Calculated properties

| Compound | Symmetry | Functional | Rise of pressure for each kelvin at fixed volume and 300 K by PBEsol [MPa/K] |
|---|---|---|---|
| TiLaSbO6 | No. 149 | PBEsol | 2.48 |
| RbNaBe2F6 | P21 | PBEsol | 1.97 |
| Al7Pt2Rh4 | No. 166 | PBEsol | 5.07 |
| KBe2(BO3)F2 | R32 | PBEsol | 1.84 |
| Ir8HfSc | No. 38 | PBEsol | 6.10 |
| RuV3P4 | No. 64 | PBEsol | 4.69 |
| ordered ThAuIn0.5Al0.5 | No. 115 | PBEsol | 2.53 |
| ScSbTe | No. 129 | PBEsol | 3.01 |
| ordered LiMg0.75Hg0.25As | No. 215 | PBEsol | 2.48 |
| NaRbSiF6 | No. 216 | PBEsol | 3.12 |
| ordered Ba0.5Ca0.5Cl2 | No. 15 | PBEsol | 1.67 |
| ScY2C4S | No. 44 | PBEsol | 3.61 |